Computed values

Mo-site In in free-standing 2H-MoSe<sub>2</sub> single layer | hybrid DFT (HSE06) (remark: not checked against measurements) | formation energy when neutral (from solid In and bcc Mo): 4.50 eV
interstitial B inside the layer in free-standing monolayer 2H-WSe2 | r2SCAN+rVV10 (remark: the same atoms are lower as another defect; not checked against measurements) | E<sub>form</sub> of the neutral defect relative to bulk α-B: 3.02 eV
Cr substituting for Mo adjacent to V_S in free-standing monolayer 2H-MoS<sub>2</sub> | rev-vdW-DF2 (remark: its spin or shape changed in this method; a lower bound, as the guest's own compounds aren't counted; not checked against measurements) | neutral dopant formation energy in Mo-rich conditions with bcc Cr as the dopant reference: 2.17 eV | neutral dopant formation energy in S-rich conditions with bcc Cr as the dopant reference: 0.83 eV
C_S in free-standing monolayer 2H-WS<sub>2</sub> under 4% biaxial tensile strain | rev-vdW-DF2 (remark: a lower bound, as the guest's own compounds aren't counted; not checked against measurements) | neutral formation energy, W-rich, with C from graphite: 2.44 eV | neutral formation energy, S-rich, with C from graphite: 3.62 eV
In_Sn in free-standing monolayer 1T-SnS<sub>2</sub> | hybrid DFT (HSE06) (remark: a lower bound, as the guest's own compounds aren't counted; not checked against measurements) | E<sub>f</sub>(q = 0), Sn-rich, μ_In = μ(solid In): 1.13 eV | E<sub>f</sub>(q = 0), S-rich, μ_In = μ(solid In): -0.23 eV
isolated Sb adatom on an unsupported 1T-PtSe<sub>2</sub> monolayer | hybrid DFT (HSE06) (remark: depends on the cell's size; a hybrid suits the metal reservoir poorly; not checked against measurements) | ΔE<sub>f</sub> (q = 0, solid Sb reference): 1.57 eV
isolated Pd adatom on an unsupported hBN monolayer | rev-vdW-DF2 (remark: not checked against measurements) | E<sub>form</sub> (neutral, fcc Pd reference): 2.89 eV
substitutional CN on the Te site in a freestanding 2H-MoTe<sub>2</sub> monolayer | rev-vdW-DF2 (remark: not checked against measurements) | formation energy when neutral (from graphite, N2 gas and solid Te): 2.26 eV
O on Se's site in free-standing monolayer 1T-ZrSe2 | hybrid DFT (HSE06) (remark: not checked against measurements) | neutral defect formation energy referenced to O<sub>2</sub> gas and solid Se: -2.51 eV
As-for-S substitution in a freestanding monolayer of GaS | rev-vdW-DF2 (remark: not checked against measurements) | charge-neutral formation energy, solid As and α-S references: 2.08 eV
sodium adatom on free-standing single-layer phosphorene | r2SCAN+rVV10 (remark: depends on the cell's size; not checked against measurements) | E<sub>form</sub> (neutral, bcc Na reference): -0.48 eV
isolated H adatom on an unsupported 1T-ZrS<sub>2</sub> monolayer | r2SCAN+rVV10 (remark: depends on the cell's size; not checked against measurements) | E^f[D^0] with H<sub>2</sub>(g) as the reservoir: 0.75 eV